Calculated properties

LDA predicts that Bi4 S3 Se1 Te2 [R3m] (remark: doubtful: it includes the strain energy of another functional's geometry) has an energy of formation of -0.32 eV/atom.

TASK predicts that Cd1 Hg2 S6 Zn3 [Pmm2] has a hole mass (harmonic mean over directions) of 0.401 m_e.

r²SCAN gives In1 Li1 S1 Se1 [I2_12_12_1] (uniaxially strained by +3% along [100]) a lowest optical phonon at the zone centre (negative if imaginary) of 78.01 cm⁻¹, a mean electronic relative permittivity of 4.965 and a long-wavelength refractive index (mean over directions) of 2.228.

r²SCAN gives As2 Cs1 Pb2 Rb1 [C2/m] a density of 5.926 g/cm³, a mean distance to the nearest neighbour of 3.116 Å, a lattice constant a of 7.551 Å, a lattice constant b of 4.361 Å, a lattice constant c of 13.32 Å and a β of the conventional cell of 90.01 °.